First-principles data

Crystal & Case & Theory & Remark & Core-level Hf 4f7/2 binding-energy shift (relative to the substrate's own line) [eV] \\
\hline
bare monoclinic HfO2(001) & surface Hf atom (bonded to 5 O, and to 2 O of the adsorbate; 1.1 Å below the adsorbate-free surface's top heavy atom) beside reacted acetic acid (split into C2H3O (on Hf and O) and OH (on Hf)), coverage 0.95 per nm² & HSE06 ΔSCF on r2SCAN+rVV10 geometries & its lab check passed, but had no case like this; the surface is metastable, as it has a lower form; other products may be lower; less sure for a transition metal in a compound & 0.14 \\